r2SCAN meta-GGA predicts that AgAu5Zn3 (P63/mcm) has an unscreened Drude plasma frequency ħω_p of 7.92 eV, a lowest bare plasma energy over all polarisations of 7.46 eV, a −Re(ε)/Im(ε) at a wavelength of 633 nm of 2.1, an opaque-surface solar absorptance α$_{sol}$ of 19 %, a visible light transmittance of a 10 nm film of 38 % and a width of the hyperbolic region of 0.00 eV.

r2SCAN meta-GGA predicts that Ti9Ga2Al (P4/mmm) has a K$_0$ of 112 GPa.

r2SCAN+rVV10 gives monoclinic KCsSiSe$_2$S (#12) a ⟨V$_{Bader}$⟩(Cs) of 38.8 Å3, a ⟨V$_{Bader}$⟩(K) of 22.9 Å3, a ⟨V$_{Bader}$⟩(Si) of 7.4 Å3, a ⟨V$_{Bader}$⟩(Se) of 44.1 Å3 and a ⟨V$_{Bader}$⟩(S) of 34.9 Å3.

r2SCAN meta-GGA gives monoclinic YLaO$_2$Se (#11) an electron effective mass at 13° from the c axis of 0.86 m₀, an electron effective mass m$_e$* along the b direction of 1.1 m₀ and a conduction-band effective mass 13° off the bc-plane normal of 1.2 m₀.

r2SCAN meta-GGA gives Mg5Sn3 (Cmmm) a C$_{abs}$/V of a small sphere in water (400–700 nm) of 8.3 μm²/μm³ and a C$_{abs}$/V of a small sphere in water (700–1350 nm) of 2.6 μm²/μm³.

HSE06 hybrid DFT predicts that orthorhombic HfBa$_2$SeS$_3$ (#71) has a calculated VBM–CBM gap of 1.52 eV.

r2SCAN+rVV10 gives K2Hf(OH)6 (R-3) an effective mass of holes in the a–b plane of 7.0 m₀ and a hole effective mass along [001] of 8.0 m₀.

r2SCAN meta-GGA predicts that orthorhombic AgIrLa$_2$ (#62) has an interband ε$_2$ averaged over 800–2500 nm of 32.

r2SCAN meta-GGA predicts that tetragonal Ir$_6$RhNi (#123) (remark: metallic, and in good metals electrons carry most of the heat) has a bulk/shear modulus ratio of 1.75, a longitudinal acoustic velocity of 5.48 km/s, a shear wave velocity of 3.12 km/s, a v$_m$ of 3.47 km/s, a Debye temp. of 431 K and a minimal lattice thermal conductivity (k$_{min}$) of 1.1 W/mK.

r2SCAN meta-GGA gives monoclinic AlPd$_2$Mg$_3$La$_2$ (#8) a plasma frequency ω$_p$ of 2.85 eV, a v$_F$,rms of 3.82 ×10⁵ m/s, an interconnect figure of merit ρλ of 24.8 ×10⁻¹⁶ Ω m², a min. plasma freq. of 2.20 eV, a largest intraband plasma frequency of 3.68 eV and a resistivity–mean free path product along the best axis of 16.3 ×10⁻¹⁶ Ω m².

r2SCAN meta-GGA gives hexagonal Al$_3$FeSc$_3$Ge$_2$ (#189) a product of resistivity and electron mean free path along the least favourable axis of 191 ×10⁻¹⁶ Ω m².

r2SCAN with spin–orbit coupling gives triclinic GaInZnTe$_3$S (#1) a valence-band spin-splitting energy of 13 meV, a linear-in-k valence-band spin-splitting parameter of 0.45 eV Å, a conduction-electron spin splitting of 9 meV and a spin-splitting strength α in the conduction band of 0.43 eV Å.

r2SCAN+rVV10 gives triclinic C$_{30}$H$_{30}$N$_6$O$_4$ (#2) a distance between the nearest hydrogen and oxygen atoms of 0.97 Å, a distance between the nearest hydrogen and nitrogen atoms of 1.02 Å, a distance between the nearest carbon and hydrogen atoms of 1.08 Å, a distance between the nearest carbon and nitrogen atoms of 1.16 Å, a smallest carbon–carbon separation d$_{min}$ of 1.36 Å and a distance between the nearest carbon and oxygen atoms of 1.43 Å.

r2SCAN meta-GGA gives Ti3Rh12Sn (P4/mmm) a 3d orbital population per Ti atom (occupied states) of 2.7, a mean energy of the filled titanium 3d states measured from the Fermi level of -2.39 eV, a 4d orbital population per Rh atom (occupied states) of 8.2, a mean energy of the filled rhodium 4d states measured from the Fermi level of -2.77 eV, a 5s orbital population per Sn atom (occupied states) of 1.4 and a mean energy of the filled tin 5s states measured from the Fermi level of -8.05 eV.

r2SCAN meta-GGA gives tetragonal RuNi$_2$Nb$_2$ (#127) a C$_{abs}$/V of a small sphere in water (400–700 nm) of 7.3 μm²/μm³ and a C$_{abs}$/V of a small sphere in water (700–1350 nm) of 3.7 μm²/μm³.

r2SCAN meta-GGA predicts that monoclinic ZnAgBa$_3$ (#12) has an E$_{form}$ of -0.15 eV per atom.